Calculated properties

Formula & System & Method & Remark & Energy of formation from 4 perovskite CaTiO$_{3}$ plus 1 rock-salt CaO [meV per formula unit] \\
\hline
RP-type layered perovskite Ca$_{5}$Ti$_{4}$O$_{13}$ & no external stress & HSE06 on r²SCAN+rVV10 geometries & not checked against measurements & 58.5 \\